Calculated properties

When an ordered monolayer of the phosphonic acid C18H39O3P (R-PO(OH)2 → RPO3* + H2, R = octadecyl) on bare Au(111) surface (4.58 molecules per square nanometre, with 1 in the computational cell) is calculated with rev-vdW-DF2 (remark: this kind of calculation missed its lab check; without the herringbone reconstruction), the monolayer height, measured from the uncoated surface's highest atom to the molecules' highest atom with H omitted is 21.1 Å.

When an ordered monolayer of the phosphonic acid C10H6F17O3P (R-PO(OH)2 → RPO3H* + H*, R = 1H,1H,2H,2H-perfluorodecyl, H* on a surface anion) on bare tetragonal SrTiO3(001), SrO-ended (3.3 molecules per square nanometre, with 1 in the computational cell) is calculated with rev-vdW-DF2 (remark: this kind of calculation missed its lab check; protons moved, so the layer isn't quite the equation's product; includes a rearrangement of the surface), the monolayer height, measured from the uncoated surface's highest atom to the molecules' highest atom with H omitted is 14.9 Å.

We ran rev-vdW-DF2 on an ordered monolayer of the carboxylic acid C12H25NO2 (R-COOH → RCOO* + H*, R = 11-aminoundecyl, H* on a surface anion) on adsorbate-free AlN(10-10) (2.59 molecules per square nanometre, with 2 in the computational cell) (remark: this kind of calculation missed its lab check) and found that its monolayer height, measured from the uncoated surface's highest atom to the molecules' highest atom with H omitted is 9.4 Å.

We ran rev-vdW-DF2 on an ordered monolayer of the thiol C18H38S (R-SH → RS* + H*, R = octadecyl, H* on a surface anion) on adsorbate-free RuO2(110) (3.4 molecules per square nanometre, with 2 in the computational cell) (remark: this kind of calculation missed its lab check; r2SCAN+rVV10's magnetism here may be an artefact; without spin, though the layer may be magnetic) and found that its monolayer height, measured from the uncoated surface's highest atom to the molecules' highest atom with H omitted is 15.4 Å.

When an ordered monolayer of the phosphonic acid C7H9O3P (R-PO(OH)2 → RPO3H* + H*, R = benzyl, H* on a surface anion) on bare rutile SnO2(110) (4.66 molecules per nm², 2 per cell) is calculated with rev-vdW-DF2 (remark: this kind of calculation missed its lab check; sensitive to the slab's thickness; not every molecule is bonded to the surface; a proton has passed between the heads, so the equation gives their average form), the monolayer height, measured from the uncoated surface's highest atom to the molecules' highest atom with H omitted is 7.6 Å.

We ran rev-vdW-DF2 on an ordered monolayer of the carboxylic acid C7HF5O2 (R-COOH → RCOO* + ½ H2, R = pentafluorophenyl) on bare Ni(111) surface (3.21 molecules per square nanometre, with 2 in the computational cell) (remark: this kind of calculation missed its lab check) and found that its monolayer height, measured from the uncoated surface's highest atom to the molecules' highest atom with H omitted is 8.2 Å.

When an ordered monolayer of the alcohol C10H5F17O (R-OH → RO* + H*, R = 1H,1H,2H,2H-perfluorodecyl, H* on a surface anion) on adsorbate-free MgO(100) (3.25 molecules per square nanometre, with 2 in the computational cell) is calculated with rev-vdW-DF2 (remark: this kind of calculation missed its lab check; protons moved, so the layer isn't quite the equation's product), the monolayer height, measured from the uncoated surface's highest atom to the molecules' highest atom with H omitted is 13.5 Å.

We ran rev-vdW-DF2 on an ordered monolayer of the phosphonic acid C6H6F9O3P (R-PO(OH)2 → RPO3H* + H*, R = 1H,1H,2H,2H-perfluorohexyl, H* on a surface anion) on unmodified WO3(001) in the monoclinic phase (1.84 molecules per square nanometre, with 1 in the computational cell) (remark: this kind of calculation missed its lab check; protons moved, so the layer isn't quite the equation's product) and found that its monolayer height, measured from the uncoated surface's highest atom to the molecules' highest atom with H omitted is 5.0 Å.

When an ordered monolayer of the thiol C4H10S (R-SH → RS* + ½ H2, R = butyl) on bare β-Mo2N(001) (3.69 molecules per nm², 2 per cell) is calculated with rev-vdW-DF2 (remark: this kind of calculation missed its lab check; r2SCAN+rVV10's magnetism here may be an artefact), the monolayer height, measured from the uncoated surface's highest atom to the molecules' highest atom with H omitted is 4.7 Å.

We ran rev-vdW-DF2 on an ordered monolayer of the carboxylic acid C9H18O2 (R-COOH → RCOO* + ½ H2, R = octyl) on bare θ-TaN(0001), ending in Ta (5.38 molecules per nm², 2 per cell) (remark: this kind of calculation missed its lab check; a carboxylate has bent over, and binds through its carbon too) and found that its monolayer height, measured from the uncoated surface's highest atom to the molecules' highest atom with H omitted is 11.2 Å.

We ran rev-vdW-DF2 on an ordered monolayer of the aminosilane C14H16F17NSi (O-H* + R-SiMe2(NMe2) → O-SiMe2R* + HNMe2, R = 1H,1H,2H,2H-perfluorodecyl) on hydroxylated wurtzite ZnO(0001), with 5.6 bridging OH per nm² (2.22 molecules per nm², 2 per cell) (remark: this kind of calculation missed its lab check; the polar slab has an unscreened field) and found that its monolayer height, measured from the uncoated surface's highest atom to the molecules' highest atom with H omitted is 11.1 Å.

We ran rev-vdW-DF2 on an ordered monolayer of the thiol C8H18S (R-SH → RS* + H*, R = octyl, H* on a surface anion) on uncovered (0001) surface of the hexagonal phase of La2O3 (2.99 molecules per square nanometre, with 2 in the computational cell) (remark: this kind of calculation missed its lab check; includes a rearrangement of the surface) and found that its monolayer height, measured from the uncoated surface's highest atom to the molecules' highest atom with H omitted is 7.9 Å.